Compound, Space group, Functional, Result
SrCo4Al8, I4/mmm, r2SCAN, local magnetic moment on Co 1.23 Bohr magnetons
FrYbCl3, Pm-3m, HSE06, calculated Eg 2.90 eV
Na6PuO6, #148, r2SCAN, calculated Eg 0.93 eV
Cd2TeSe, #122, r²SCAN+rVV10, average Bader volume of Cd 23.3 Å3; average Bader volume of Te 43.6 Å3; average Bader volume of Se 35.1 Å3